Computed values

Calculations on Cu2Au4Zn [I4/mmm] with r²SCAN yield a real permittivity ε′ at 633 nm of -14 and an imaginary part of the dielectric constant at a wavelength of 633 nm of 9.2.
With r²SCAN shifted to the HSE06 gap, we obtain for CaHf(AsO4)2 [I-4m2] a refractive index n (λ → ∞) of 1.84, an optical dielectric constant of 3.38, a n(589 nm) of 1.86, a birefringence Δn at long wavelengths of 0.114, a birefringence (λ = 589 nm) of 0.119 and an Abbe number Vd of 52.
With r²SCAN+rVV10, we obtain for C4H10N4O2 [P-1] an occupation n_2p per N atom of 4.0 and a N 2p-band center vs. VBM (occupied states) of -5.04 eV.
With HSE06, we obtain for MnCmGe2O7 [Cmme] a magnitude of the largest Cm magnetic moment within an atomic sphere of 6.51 μB and a largest unsigned sphere-projected magnetic moment among manganese sites of 3.33 μB.
Calculations on Nb2RuIr3 [Cmmm] with r²SCAN yield a calculated E_gap with SO coupling of 0.00 eV.
With r²SCAN, we obtain for Sc4NiSi8 [Pmm2] a real permittivity ε′ at 633 nm of 3.3 and an imaginary part of the dielectric constant at a wavelength of 633 nm of 22.
With r²SCAN, we obtain for AgSn2 [I4/mmm] an imaginary part of the interband dielectric function at 3 eV of 8.1 and an imaginary part of the interband dielectric function at 5 eV of 2.9.
With r²SCAN+U+rVV10, we obtain for Rb2CaCrCl6 [I4/mmm] a mh (∥ ab) of 17 m_0 and a hole effective mass along the c axis of 1.0 m_0.
Calculations on TaNbPtAu [P4mm] with r²SCAN yield an occupation n_5d per Au atom of 9.5 and an occupied Au 5d band center relative to the Fermi level of -5.55 eV.
Calculations on Ti5TaC4 [C2/m] with r²SCAN yield a partial DOS of Ti 3d states at EF per eV and Ti atom of 0.66, a partial DOS of Ta 5d states at EF per eV and Ta atom of 0.21 and a partial DOS of C 2p states at EF per eV and C atom of 0.073.
Calculations on KCd(CO3)F [P-6c2] with r²SCAN yield an electron effective mass mn* (density of states) of 0.56 m_0, a Nc at 300 K of 1.1e+19 cm⁻³, an energy offset of the second conduction band from the first of 1.68 eV, a hole effective mass mh* of 6.2 m_0, a density-of-states mass md* for holes of 24 m_0 and an effective density of states for holes at T = 300 K of 3e+21 cm⁻³.
With r²SCAN+rVV10, we obtain for MnTeSe4 [P2/m] a net magnetic moment μ of 0.50 μB/atom.
Calculations on BaMgZn2 [Pnma] with r²SCAN yield an elastic constant C11 of 44.0 GPa, an elastic constant C12 of 25.4 GPa, an elastic constant C13 of 27.8 GPa, an elastic constant C22 of 59.2 GPa, an elastic constant C23 of 19.3 GPa and an elastic constant C33 of 46.6 GPa.
With r²SCAN, we obtain for olivine Lu2ZnS4 an average volume per atom of 22.7 Å³ per atom.
Calculations on Sc2Ni2Si [Immm] with r²SCAN yield an elastic constant C11 of 239 GPa, an elastic constant C12 of 95.8 GPa, an elastic constant C13 of 102 GPa, an elastic constant C22 of 258 GPa, an elastic constant C23 of 71.1 GPa and an elastic constant C33 of 164 GPa.
With r²SCAN, we obtain for Rb3AgZn2F9 [P-3m1] a mean Ag spin moment together with the spin it induces in its surroundings of 1 μB.
With r²SCAN, we obtain for C10H11BrO [P21] a r2SCAN gap without SOC of 4.48 eV.
With r²SCAN+rVV10, we obtain for TlIn2GaSe4 [I222] a hole effective mass along the c axis of 0.34 m_0, a b-axis hole effective mass of 0.35 m_0 and a hole effective mass along the a axis of 2.9 m_0.
With r²SCAN, we obtain for Zr2S3 [R-3] a minimum zirconium–sulfur bond distance d_min of 2.59 Å.
With r²SCAN+U, we obtain for KNiRhF6 [Imma] an electron effective mass mn* (density of states) of 8.4 m_0, a Nc at 300 K of 6.1e+20 cm⁻³, a gap to the next-higher conduction band in the same spin channel of 0.69 eV, a hole effective mass mh* of 6.2 m_0, a density-of-states mass md* for holes of 10 m_0 and an effective density of states for holes at T = 300 K of 8.5e+20 cm⁻³.
Calculations on Rb2VF6 [Immm] with HSE06 yield a largest unsigned sphere-projected magnetic moment among vanadium sites of 0.78 μB.
With r²SCAN+rVV10 shifted to the HSE06 gap, we obtain for C12H4Br4O2 [P21/c] a refractive index n (λ → ∞) of 2.52, an optical dielectric constant of 6.37, a birefringence Δn at long wavelengths of 0.984, a birefringence (λ = 589 nm) of 2.283, an absorption threshold for vertical transitions at α = 1 μm⁻¹ of 1.65 eV and a calculated blueshift of the absorption onset from the bandgap of 0.13 eV.
With r²SCAN+rVV10 shifted to the HSE06 gap, we obtain for C8H32N4O16P4 [P-1] a refractive index n (λ → ∞) of 1.54, an optical dielectric constant of 2.38, a n(589 nm) of 1.55, a birefringence Δn at long wavelengths of 0.013, a birefringence (λ = 589 nm) of 0.013 and an Abbe number Vd of 83.
With r²SCAN+U, we obtain for Ca2YWO6 [P2_1/c] an elastic constant C46 of 1.4 GPa.
Calculations on Fr4TlF5 [I4] with r²SCAN yield a calculated band-gap energy of 4.96 eV.
With r²SCAN, we obtain for K2Ag2F5 [C2/m] an average volume per atom of 17.7 Å³ per atom.
With r²SCAN+rVV10 shifted to the HSE06 gap, we obtain for RbLi2IBr2 [P21/m] an absorption threshold for vertical transitions at α = 1 μm⁻¹ of 5.48 eV, a calculated blueshift of the absorption onset from the bandgap of 0.12 eV, an absorption threshold for vertical transitions at α = 10 μm⁻¹ of 6.26 eV, a direct contribution to the absorption coefficient at 589 nm of 0.00 per μm and an ideal solar cell efficiency for a 0.5 μm thick absorber with direct absorption only of 0.0 %.
With r²SCAN, we obtain for Y4PdTe [Pnma] a formation energy of -0.82 eV atom⁻¹.
Calculations on ScNpCl6 [C2/m] with r²SCAN+rVV10 yield a hole mass mh at 2 degrees from [10−1] of 2.8 m_0, a hole mass mh at 3 degrees from [101] of 18 m_0 and a b-axis hole effective mass of 46 m_0.
Calculations on LaGdO2Te [I4mm] with r²SCAN yield an average volume per atom of 21.1 Å³ per atom.
With r²SCAN, we obtain for Fe5Pt6Cu [Cmmm] a DOS at the Fermi level (SOC included) of 0.47 per eV per atom and a SOC-corrected cohesive energy of 5.12 eV atom⁻¹.
Calculations on V5Cr4Ir [P4/mmm] with r²SCAN yield an elastic shear modulus of 76.4 GPa, an E-modulus of 196 GPa, a Poisson's ratio (μ) of 0.28, a D_calc of 8.47 g/cm3, a bulk modulus B of 150 GPa and an elastic anisotropy index Aᵁ of 0.71.